Calculated properties

- gold (100) surface, bare before adsorption, with 5.9 × 10¹⁴ Cl atoms/cm² adsorbed, reaction HCl(g) → Cl(surface) + 1/2 H2(g), 1.34 nm² surface cell: RPBE//r2SCAN+rVV10 (remark: r2SCAN+rVV10 missed its lab check) average reaction energy from zero to this coverage 0.14 eV
- clean TiN(100) surface after uptake of 2.8 S atoms/nm², reaction H2S(g) → S(surface) + H2(g), 0.71 nm² surface cell: RPBE//r2SCAN+rVV10 (remark: not checked against measurements; a rebuilt layer, which a real surface needn't reach) average reaction energy from zero to this coverage -0.34 eV